Computed values

At the ensemble Monte Carlo (on r2SCAN's valleys corrected by HSE06) level, monoclinic GaAl$_{3}$N$_{4}$ in Pm, no. 6 (bands: hse06, direction: fastest, kelvin: 300, field: 100, length: 50) shows a peak drift velocity v$_{p}$ of electrons of 2.67 10⁷ cm/s, an electric field to reach 90% of the maximum electron drift velocity of 240 kV/cm, an electric field at peak electron drift velocity of 370 kV/cm, a (v$_{peak}$ − v$_{d}$(2E_peak))/v$_{peak}$ for electrons of 26 %, an electron drift velocity under an applied field of 100 kV/cm of 1.91 10⁷ cm/s and a mean electron energy ⟨E⟩ (F = 100 kV/cm) of 0.079 eV.
According to ensemble Monte Carlo (on r2SCAN's valleys corrected by HSE06), 8H-carborundum (bands: hse06, direction: fastest, kelvin: 300, field: 100, length: 50) has a peak drift velocity v$_{p}$ of electrons of 2.24 10⁷ cm/s, an electric field to reach 90% of the maximum electron drift velocity of 280 kV/cm, an electron drift velocity under an applied field of 100 kV/cm of 1.58 10⁷ cm/s, a mean electron energy ⟨E⟩ (F = 100 kV/cm) of 0.081 eV, a mean electron velocity over the first 50 nm of travel (E = 100 kV/cm) of 1.49 10⁷ cm/s and an electron drift mobility in the field direction from Monte Carlo simulation of 1100 cm² V⁻¹ s⁻¹.
According to ensemble Monte Carlo (on r2SCAN's valleys corrected by HSE06), cation-ordered wurtzite Zn$_{3}$WN$_{4}$ (bands: hse06, direction: fastest, kelvin: 300, field: 100, length: 50) has a peak drift velocity v$_{p}$ of electrons of 0.60 10⁷ cm/s, an electric field to reach 90% of the maximum electron drift velocity of 270 kV/cm, an electron drift velocity under an applied field of 100 kV/cm of 0.33 10⁷ cm/s, a mean electron energy ⟨E⟩ (F = 100 kV/cm) of 0.055 eV, a mean electron velocity over the first 50 nm of travel (E = 100 kV/cm) of 0.32 10⁷ cm/s and an electron drift mobility in the field direction from Monte Carlo simulation of 43 cm² V⁻¹ s⁻¹.
According to ensemble Monte Carlo (on r2SCAN's valleys corrected by HSE06), rhombohedral TlGaF$_{6}$ in R-3, no. 148 (bands: hse06, direction: fastest, kelvin: 300, field: 100, length: 50) has a peak drift velocity v$_{p}$ of electrons of 1.39 10⁷ cm/s, an electric field to reach 90% of the maximum electron drift velocity of 750 kV/cm, an electron drift velocity under an applied field of 100 kV/cm of 0.26 10⁷ cm/s, a mean electron energy ⟨E⟩ (F = 100 kV/cm) of 0.042 eV, a mean electron velocity over the first 50 nm of travel (E = 100 kV/cm) of 0.26 10⁷ cm/s and an electron drift mobility in the field direction from Monte Carlo simulation of 28 cm² V⁻¹ s⁻¹.
According to ensemble Monte Carlo (on r2SCAN's valleys corrected by HSE06), ScGa3N4 in Cm (bands: hse06, direction: fastest, kelvin: 300, field: 100, length: 50) has a peak drift velocity v$_{p}$ of electrons of 2.90 10⁷ cm/s, an electric field to reach 90% of the maximum electron drift velocity of 130 kV/cm, an electric field at peak electron drift velocity of 180 kV/cm, a (v$_{peak}$ − v$_{d}$(2E_peak))/v$_{peak}$ for electrons of 48 %, an electron drift velocity under an applied field of 100 kV/cm of 2.37 10⁷ cm/s and a mean electron energy ⟨E⟩ (F = 100 kV/cm) of 0.107 eV.
According to ensemble Monte Carlo (on r2SCAN's valleys corrected by HSE06), Zn3SeS2 in Cc (bands: hse06, direction: fastest, kelvin: 300, field: 100, length: 50) has a peak drift velocity v$_{p}$ of electrons of 1.85 10⁷ cm/s, an electric field to reach 90% of the maximum electron drift velocity of 41 kV/cm, an electric field at peak electron drift velocity of 53 kV/cm, a (v$_{peak}$ − v$_{d}$(2E_peak))/v$_{peak}$ for electrons of 36 %, an electron drift velocity under an applied field of 100 kV/cm of 1.24 10⁷ cm/s and a mean electron energy ⟨E⟩ (F = 100 kV/cm) of 0.909 eV.